Calculated properties

compound; case; functional; remark; electrons donated by the defect to the electrode (Bader); net atomic charge of H from Bader analysis [e]
substitutional H at the O site in orthorhombic Hf0.5Zr0.5O2 between TiN(111) electrodes with an excess of 5.6 O per nm²; N = 6.3×10¹³ cm⁻², 1.9 Å from the electrode's outermost plane at interface 1, site with 2 Hf and 3 Ti bonds; LAK; one site in one model; 0.19; -0.73